DFT results

formula	space group	functional	conduction-band effective mass [mₑ]
LiPbUS4	Imma	r²SCAN	8.30
Sr3NiInO6	C2/c	r²SCAN+U	4.30
vacancy-ordered double perovskite Cs2TcCl6	Fm-3m	r²SCAN+rVV10	3.50
InAlO3	P63/mmc	r²SCAN	0.30
K3NaMo2O8	P-3m1	r²SCAN	6.80
defect chalcopyrite HgAl2Se4	I-4	r²SCAN	0.21
MnCr2Se2S2	F-43m	r²SCAN	0.59
K3Sc3USe8	R-3m	r²SCAN+rVV10	2.70